Task: estimate the DFT-r2SCAN result for AuCoMn2 (space group P4/nmm, tetragonal).
Answer: G-modulus 60 GPa and tensile modulus 156 GPa

Q: What does DFT-r2SCAN give for Ga3NaGe (space group P4/mmm, tetragonal)?
A: The density ρ is 4.99 g cm⁻³, the formation energy with respect to competing phases is 44 meV/atom, the cohesive energy is 2.82 eV per atom and the total DOS at the Fermi energy is 0.24 per eV per atom.